Calculations on the reaction RuF(NH2)(g) + e⁻ → Ru(NH2)⁻(g) + F(g) with r²SCAN-D4//ωB97X-D3(BJ) (remark: not checked against measurements; a ground state's spin is unsure) yield a thermochemical threshold energy at 0 K of 4.33 eV.
Calculations on dissociative electron attachment to gas-phase SnF2(OH)2 forming OH⁻ and SnF2(OH) with r²SCAN-D4//ωB97X-D3(BJ) (remark: not checked against measurements) yield a thermochemical threshold energy at 0 K of 1.88 eV.
Calculations on the gas-phase ion-pair formation e⁻ + BH3(NHMe2) → BH2(NHMe2)⁺ + H⁻ + e⁻ with B2GP-PLYP-D3(BJ)//ωB97X-D3(BJ) (remark: not checked against measurements) yield a thermochemical threshold energy at 0 K of 8.92 eV.
With CCSD(T)//ωB97X-D3(BJ), we obtain for the gas-phase dissociative ionization e⁻ + SiHMe2Cl → SiMe2Cl⁺ + H + 2 e⁻ (remark: not checked against measurements) a thermochemical threshold energy at 0 K of 10.72 eV.
With PBE0-D3(BJ)//ωB97X-D3(BJ), we obtain for the electron-induced fragmentation of gas-phase PdO into O⁺, a neutral palladium atom and 2 outgoing electrons (remark: not checked against measurements) a thermochemical threshold energy at 0 K of 16.23 eV.
Calculations on the gas-phase ion-pair formation e⁻ + LaH(OMe)2 → LaH(OMe)⁺ + OCH3⁻ + e⁻ with B2GP-PLYP-D3(BJ)//ωB97X-D3(BJ) (remark: not checked against measurements) yield a thermochemical threshold energy at 0 K of 8.45 eV.
With B2GP-PLYP-D3(BJ)//ωB97X-D3(BJ), we obtain for the gas-phase dissociative ionization e⁻ + SiEt(OMe)2 → SiEt(OMe)⁺ + OCH3 + 2 e⁻ (remark: not checked against measurements) a thermochemical threshold energy at 0 K of 11.03 eV.
Calculations on the gas-phase ion-pair formation e⁻ + Mg(OEt) → Mg⁺ + OEt⁻ + e⁻ with B2GP-PLYP-D3(BJ)//ωB97X-D3(BJ) (remark: not checked against measurements) yield a thermochemical threshold energy at 0 K of 8.48 eV.